DFT (LDA) gives tetragonal Sb2GaAs3 (I-4m2) a near-Fermi-level density of states (DOS, window half-width ≈ 0.2 eV) of 0.291 states/eV per atom.
MS2 gives a nanosheet of NbSnSe2Te2 (in-plane strain: +1.2%, biaxial) a near-Fermi-level density of states (DOS, window half-width ≈ 0.2 eV) of 0.420 states/eV per atom.
LAK predicts that PdSn (Pnma) (+2% biaxial strain in the (100) plane, other dimensions held) has a near-Fermi-level density of states (DOS, window half-width ≈ 0.2 eV) of 0.244 states/eV per atom.
DFT-PBE predicts that tetragonal Ti3NbN4 (P4/mmm) (+2.4% [110] uniaxial strain, lateral dimensions fixed) has a near-Fermi-level density of states (DOS, window half-width ≈ 0.2 eV) of 0.449 states/eV per atom and a uniaxial normal stress (compression negative) of 12.56 GPa.